| compound | space group | case | method | remark | net magnetic moment μ [Bohr magnetons per atom] | expt. |
|---|---|---|---|---|---|---|
| NpAs2 | P4/nmm | (100) surface, 3.9 Å film | HSE06 | - | 1.13 | - |
| B1 C1 Co1 La1 | P4/nmm, No. 129 | - | r2SCAN | - | 0.20 | - |
| Fe3Ir | R-3m | - | r2SCAN | - | 2.33 | - |
| L12 Fe$_3$Pt | - | - | PBEsol | - | 2.02 | saturation moment per atom = 2.2 μB (Cu3Au (L1_2) type, ordered, extrapolated to 0 K, magnetization) |
| Cr1 O3 Sr2 | Immm, No. 71 | - | r2SCAN | - | 0.67 | - |
| L10 FeNi | P4/mmm, No. 123 | (110) face, 8.7-Å-thick slab | WC | - | 1.71 | - |
| Fe8 Sn1 | I4/mmm, No. 139 | (101) face, 12.9-Å-thick slab | r2SCAN | - | 2.46 | - |
| Ba2 Co1 N2 | C2/m, No. 12 | (010) face, 11.2-Å-thick slab | HSE06 | doubtful: the cells may be in different spin or electronic states, so their differences needn't come from the stated change | 0.40 | - |